DFT results

Calculations on AgRuS3 [Pca21] with r²SCAN+rVV10 yield a mean atomic volume of 16.2 Å3/atom. With r²SCAN, we obtain for monoclinic Al2Hf3N5 [C2/m] a calculated band gap of 0.00 eV. With r²SCAN, we obtain for trigonal Ti11CrGa6 [P-31m] a bulk modulus B of 115 GPa. Calculations on tetragonal MoCrNi6 [P4/mmm] with r²SCAN yield a net magnetization of 0.00 μB per atom. Calculations on trigonal PdCuC [P3] with r²SCAN yield an enthalpy of formation of -0.04 eV atom⁻¹. Calculations on Li2CoNi6Ga3 [P-3m1] with r²SCAN yield an enthalpy of formation of -0.27 eV atom⁻¹. Calculations on a (311)-oriented surface of orthorhombic Cu2O3 [Fdd2] with r²SCAN (remark: may be polar) yield a surface energy of 0.94 J/m². With r²SCAN, we obtain for rhombohedral VMo2Cr [R-3m] a net magnetization of 0.00 μB per atom. With r²SCAN+U+rVV10, we obtain for triclinic MnRhO2(SeO3) [P-1] a calculated density of 5.53 g cm⁻³, a ΔE vs. competing phases of 102 meV/atom and a total density of states (TDOS) at EF of 0.18 per eV per atom. Calculations on rhombohedral GdBiO3 [R-3] with r²SCAN yield a net magnetization of 0.00 μB per atom. With r²SCAN+rVV10, we obtain for Hg2ICl [P-421m] an enthalpy of formation of -0.32 eV atom⁻¹. With r²SCAN+rVV10, we obtain for cubic Y3SnB [Pm-3m] a G of 57 GPa and a modulus of elasticity in tension of 135 GPa. With r²SCAN, we obtain for a (001)-oriented surface of tetragonal Ta4VB2As [I4/mcm] a surface energy of 2.31 J/m². Calculations on Ba2NiThO6 [Fm-3m] with r²SCAN yield an enthalpy of formation of -2.73 eV atom⁻¹. Calculations on orthorhombic CsEu2F7 [Cmmm] with PBEsol yield a ΔE(f → empty bands) in the Hubbard-I limit of 9.1 eV. Calculations on trigonal Mn3Sc4In6Al11O36 [P321] with r²SCAN yield an energy gain of noncollinear order over the lowest collinear state of 15.5 meV per magnetic atom, an energy lowering due to spin noncollinearity with the structure frozen of 16.7 meV per magnetic atom, an energy lowering from the most stable planar or collinear to a non-coplanar spin structure of 0.0 meV per magnetic atom, a stabilization energy of the most stable spin configuration found, collinear or not, relative to the trial's own configuration of 15.5 meV per magnetic atom, an angle between the nearest non-collinear spins of 120 deg and a net magnetic moment per magnetic atom with unconstrained spin directions of 0.00 Bohr magnetons.